First-principles data

LDA gives the (100) surface of ZrNiGe2 [Pmn21] (3.9 Å film) a work function φ of 4.73 eV.

PBEsol predicts that neutral V_Si (next to 1 Ge, 4 Si, 4 Ta and 1 W) in W3Ta2Ge5Si5 [Cm] (45-atom cell) has a mean density of states in a window of roughly ±0.4 eV centred on EF of 0.304 states/eV per atom.

PBEsol predicts that the (111) surface of Pd [Fm-3m] (6.7 Å film) has a mean nearest-neighbour distance of 2.738 Å, a slab thickness between the outermost nuclei of 4.476 Å and a shortest interatomic contact of 2.738 Å.

vdW-DF2 predicts that the (11-20) surface plane of ScLa3Ge3 [P-6m2] (4.7 Å film) (remark: doubtful: it includes the strain energy of another functional's geometry) has a γ_surf of 0.93 J/m^2.